Simulation summary

| crystal | space group | case | method | remark | surface energy σ [J m-2] |
|---|---|---|---|---|---|
| (211)-oriented antiperovskite Ni3InN surface | - | no spin | r2SCAN | - | 1.5 |
| (101)-oriented DyScTe surface | P4/nmm, #129 | - | r2SCAN | - | 1.0 |
| B2 TiRu | Pm-3m | (221) surface | r2SCAN | - | 3.1 |
| (100)-oriented Ba2Rh2Sn surface | C2/c, #15 | - | r2SCAN | - | 0.7 |
| (10-10)-oriented MgPtCd surface | P6_3/mmc, #194 | - | r2SCAN | - | 1.0 |
| Ca6Ga7O16 | I-43d | (110) surface | r2SCAN | - | 0.9 |
| (100)-oriented RbCdAuS2 surface | Pcca, #54 | - | r2SCAN | may be polar | 0.8 |
| (201)-oriented Th3Ge2 surface | P4/mbm, #127 | - | r2SCAN | - | 1.3 |
| (010)-oriented Ac4AsTe3 surface | Cmmm, #65 | - | r2SCAN | - | 0.5 |
| (100)-oriented PbGeS2 surface | Pmc2_1, #26 | - | r2SCAN+rVV10 | - | 0.5 |
| (012)-oriented HfMoNi6 surface | Pmm2, #25 | no spin | r2SCAN | - | 2.5 |
| (11-20)-oriented Zr5NiSb3 surface | P6_3/mcm, #193 | no spin | PBEsol | - | 1.6 |
| Sc2MgHg | Fm-3m | (111) surface | r2SCAN | perhaps lowered by a distortion | 1.3 |
| (001)-oriented Ta2ZnGa2Al3 surface | P-4m2, #115 | - | r2SCAN | - | 1.8 |
| (01-18)-oriented Tl2Hf5N3 surface | R-3m, #166 | - | r2SCAN | - | 1.5 |
| (001)-oriented Sc3Pt4Al7 surface | C2/m, #12 | - | r2SCAN | - | 1.5 |
| (031)-oriented Cu5Au6 surface | Immm, #71 | - | LDA | - | 1.4 |
| (100)-oriented Ba5O4 surface | I4/m, #87 | - | r2SCAN | - | 0.3 |
| (0001)-oriented Zr7Pt3 surface | P6_3mc, #186 | - | r2SCAN | - | 1.8 |
| (110)-oriented Ce2Ni5B4 surface | C2/m, #12 | no spin | RPBE | - | 1.5 |
| (110)-oriented Bi2W2O9 surface | Pbcn, #60 | - | r2SCAN | perhaps lowered by a distortion | 0.6 |
| (20-21)-oriented Cs3Bi2I6Cl3 surface | P-3m1, #164 | - | r2SCAN+rVV10 | - | 0.2 |
| (103)-oriented C11b tungsten silicide surface | - | - | r2SCAN | - | 2.6 |
| (011)-oriented Sc2Co2Al surface | Immm, #71 | - | r2SCAN | - | 1.8 |